Calculated properties

| compound | system | method | remark | transition level above valence band of monolayer WS2 (+1/0) [eV] | transition level below conduction band of monolayer WS2 (+1/0) [eV] | transition level above valence band of amorphous HfO2 (+1/0) [eV] | transition level below conduction band of amorphous HfO2 (+1/0) [eV] |
|---|---|---|---|---|---|---|---|
| W_Hf near the a-HfO$_{2}$/monolayer WS$_{2}$ interface | a-HfO$_{2}$ side, 5.7 Å from interface 1, site with 6 O nearest neighbors | HSE06+D3(BJ) | one site in one model; one charge is only metastable; this method missed its lab check | 2.32 | -0.25 | 3.61 | 1.94 |